Computed values

Q: What does LAK on r²SCAN geometries give for an O atom (bonded to 2 In and 2 Zn; 3.12 Å from the defect) at an O vacancy holding one H (charge +1; as H on metal; the missing O was bonded to 2 In and 1 Zn; nearest metals Zn at 2.0 Å, In at 2.1 Å, In at 2.5 Å, Zn at 2.8 Å and Zn at 3.2 Å) in amorphous In-Zn oxide (In:Zn = 1:5) (remark: such values missed their lab check; a learned potential made the glass)?
A: The ¹⁷O quadrupolar coupling constant C_Q is -2.31 MHz.

Q: What does DFT-r2SCAN give for an O atom (bonded to 1 In and 3 Zn; 3.04 Å from the defect) at interstitial H (charge -1; as a hydroxyl; nearest metals Zn at 2.3 Å, Zn at 2.5 Å, In at 2.6 Å, In at 2.6 Å and In at 2.8 Å) in a-InZnO (In:Zn = 1:2) (remark: such values missed their lab check; a learned potential made the glass; it may ionize in a larger cell; metals trap two of the electrons, and in HSE06 such forms are almost never as stable as charge +1; includes a lasting rearrangement of the glass)?
A: The ¹⁷O quadrupolar coupling constant C_Q is -1.94 MHz and the EFG asymmetry parameter η is 0.58.

Q: What does DFT-HSE06 give for phosphorus substituting for antimony (P_Sb) in cubic Al8SbAs7 (F-43m) (alloy with ordered site occupancies)?
A: The only stable charge state is 0.00 e.

Q: What does r²SCAN ΔSCF on r²SCAN+rVV10 geometries give for a C atom (in C6H18N3Sn; bonded to 3 H and N; one of 6 alike) of the adsorbed product of the step O-H* + Sn(NMe2)4 → O-Sn(NMe2)3* + HNMe2 on OH- and H-passivated Ge(100)-2×1 (one of each per dimer, OH lining one side of the row and H the other) (surface coverage 0.78 nm⁻²) (remark: not checked against measurements; the product may have lower forms)?
A: The ΔBE(C 1s) relative to C bound to 3 H and N in TDMASn vapor is -0.66 eV, the C 1s core-level shift in the initial-state approximation, referenced to C bonded to 3 H and N in gaseous tetrakis(dimethylamino)tin is 0.58 eV and the final-state (screening) part of the C 1s shift relative to C bonded to 3 H and N in gaseous Sn(NMe2)4 is -1.24 eV.

Q: What does TASK on r²SCAN+rVV10 geometries give for an MFM capacitor at V = 0 (film: Pca21 Hf0.5Zr0.5O2 (001), both electrodes: TiN (111) with N termination) (ordered alloy slab spanning 8 cation planes, NaCl-structure TiN constrained to the film's in-plane lattice, one domain, abrupt interfaces, 1/2 extra oxygen per outermost cation at the top interface, P referenced to cubic fluorite and pointing at that interface) (remark: not checked against measurements; an electrode reconstructed)?
A: The out-of-plane electric field in the film (negative when opposite to the polarization) is 2.6 MV/cm.

Q: What does PBEsol + harmonic transition-state theory on rescaled r²SCAN geometries and vibrations give for Br migration by the interstitial mechanism in TaN (P-62m) (at rest Br takes a site of N and pushes that atom out, in the fastest direction, along [001]) (remark: not checked against measurements; the small cell strains the interstitial, raising its energy; the small cell strains the saddle, raising its energy; one saddle of the network is mostly a move of host atoms, with an assumed prefactor; a lower path may have been missed; most of the impurity would be trapped at vacancies, so a measured diffusivity would be lower)?
A: The log₁₀[D(100 °C)/(m² s⁻¹)] is -54.8, the log₁₀[D(400 °C)/(m² s⁻¹)] is -33.1, the log₁₀[D(800 °C)/(m² s⁻¹)] is -23.1, the activation energy for diffusion from the Arrhenius slope at 400 °C is 3.59 eV and the log₁₀[D₀/(m² s⁻¹)] at 400 °C is -6.2.

Q: What does r²SCAN+rVV10 on rev-vdW-DF2 geometries give for an ordered monolayer of the alcohol C12H26O (R-OH → RO* + H*, R = dodecyl, H* on a surface anion) on bare tetragonal SrTiO3(001), TiO2-ended (4.95 molecules per nm², 3 per cell) (remark: not checked against measurements; protons moved, so the layer isn't quite the equation's product)?
A: The monolayer formation energy per molecule from the uncoated substrate and the vapor (negative values favorable) is -2.41 eV.

Q: What does non-spin-polarized r²SCAN+rVV10//rev-vdW-DF2 in VASP give for the surface reaction MoI* + H* = Mo* + HI* on the (111) facet of Mo (remark: the same calculation in rev-vdW-DF2 missed its lab check; these minima needn't be the lowest)?
A: The forward activation energy from the local minimum immediately preceding the transition state is 2.734 eV.

Task: estimate the HSE06 + a hydrogenic model with r²SCAN's band mass result for a substitutional arsenic dopant (As_Te) in trigonal tellurium (P3_121) (remark: an unsure finite-size correction; spin-orbit coupling matters here, and is left out; this method missed its lab check).
Answer: (0/-1) CTL below the CBM 0.61 eV

Task: estimate the LAK on r²SCAN geometries result for a Ga atom (bonded to 4 O; 3.58 Å from the defect) at an O vacancy holding one H (charge +1; as H on metal; the missing O was bonded to 3 Ga; nearest metals Ga at 1.7 Å, Ga at 1.9 Å, Ga at 2.4 Å, Ga at 3.6 Å and Ga at 3.8 Å) in a-InGaZnO (In:Ga:Zn = 1:4:1) (remark: such values missed their lab check; a learned potential made the glass).
Answer: ⁷¹Ga quadrupole coupling constant (C_Q) -22.7 MHz

Task: estimate the DFT-r2SCAN result for Co substituting for Os at the I2 intrinsic stacking fault on (0001) in hexagonal osmium (P6_3/mmc).
Answer: μ(Co) at the nearest site to the fault plane 1.41 μ_B and magnetic moment of Co far from the fault 1.32 μ_B

Task: estimate the DFT-r2SCAN result for one fluorine atom captured by a single vacancy in cubic vanadium (Im-3m) (F coordinated by 5 V) (remark: run without spin, though r2SCAN would give the crystal moments).
Answer: closest F-V contact 2.04 Å and distance from F to the nearest ideal V lattice site (vacant) 1.25 Å